Calculated properties

[r2SCAN + T-matrix and Boltzmann transport] rock salt magnesia, La substitutional on Mg, charge +1, no free-carrier scattering, 1e20 defects/cm³ (remark: this method missed its lab check on dopants that give free carriers; the defect's scattering is probably a little low): lattice thermal conductivity at 300 K with defect scattering from force-constant changes only = 37.6 W m-1 K-1